First-principles data

crystal & space group & case & functional & result \\
\hline
NbV4Rh & F-43m, no. 216 & -1.5% uniaxial strain along [001] & DFT (LDA) & density of states within about 0.2 eV of the Fermi level 1.230 states/eV per atom; energy relative to the unstrained cell 1.752 meV/atom; uniaxial stress, positive in tension -2.743 GPa \\
MoTiCSi & R3m, no. 160 & - & revTPSS & density of states within about 0.2 eV of the Fermi level 0.762 states/eV per atom; mean Fermi velocity 3.437 10⁵ m/s \\
HfTi5Sn4 & P4/m & +0.75% biaxial strain in the (001) plane & r²SCAN-L & density of states within about 0.2 eV of the Fermi level 0.912 states/eV per atom \\
CrB-type niobium monoboride & - & +2.25% biaxial strain in the (001) plane & DFT (LDA) & density of states within about 0.2 eV of the Fermi level 0.271 states/eV per atom; mean Fermi velocity 5.518 10⁵ m/s \\
CrB-type zirconium monosilicide & - & - & OFR2 & density of states within about 0.2 eV of the Fermi level 0.273 states/eV per atom; mean Fermi velocity 4.790 10⁵ m/s \\
ZnPb2SnTe4 & P2/m & - & DFT-PBEsol & density of states within about 0.2 eV of the Fermi level 0.169 states/eV per atom \\
Nb3Mo3PbGe & R3, no. 146 & +3% uniaxial strain along [0001] & HSEsol+SOC & density of states within about 0.2 eV of the Fermi level 0.337 states/eV per atom \\
LuIrAl & P-62m, no. 189 & - & DFT-HSE06 & density of states within about 0.2 eV of the Fermi level 0.478 states/eV per atom \\
ScRhSnAl4 & P4/mmm & +0.5% biaxial strain in the (100) plane & SOGGA & density of states within about 0.2 eV of the Fermi level 0.345 states/eV per atom; energy relative to the unstrained cell 0.597 meV/atom; mean in-plane stress, positive in tension 1.132 GPa \\
Sc3BiSe2 & Immm, no. 71 & - & DFT (LDA) & density of states within about 0.2 eV of the Fermi level 0.579 states/eV per atom \\
MnCoN2 & I-42d, no. 122 & - & SCAN+rVV10 & density of states within about 0.2 eV of the Fermi level 0.644 states/eV per atom \\
Zr2PdSi2 & C2/m & - & DFT-PBEsol & density of states within about 0.2 eV of the Fermi level 0.445 states/eV per atom \\
VTe2 & R3m & at 0.5 GPa & optPBE-vdW & density of states within about 0.2 eV of the Fermi level 0.376 states/eV per atom; mean Fermi velocity 1.938 10⁵ m/s; spin polarisation near the Fermi level -47.52 %; largest spin moment on one atom 0.983 μB \\
AgCuAu2Sn2 & Immm, no. 71 & +1% uniaxial strain along [100] & AM05 & density of states within about 0.2 eV of the Fermi level 0.340 states/eV per atom; energy relative to the unstrained cell 0.177 meV/atom; uniaxial stress, positive in tension 0.079 GPa \\
FeGeOS & P4/nmm, no. 129 & - & PBEsol+SOC & density of states within about 0.2 eV of the Fermi level 0.568 states/eV per atom; largest spin moment on one atom 3.218 μB; largest orbital moment on one atom, in size 0.068 μB \\
LaAgO3 & Pm-3m, no. 221 & on the lattice of LaCuO3 & r²SCAN+rVV10 & density of states within about 0.2 eV of the Fermi level 0.138 states/eV per atom \\